Simulation summary

| Crystal | Space group | Functional | Result |
|---|---|---|---|
| ordered Ge0.25Si0.75 | P3m1 | HSE06 | calculated smallest direct gap 1.317 eV |
| Sn2VS3Se3 | P3m1 | HSE06 | largest spin moment on one atom 1.431 μB |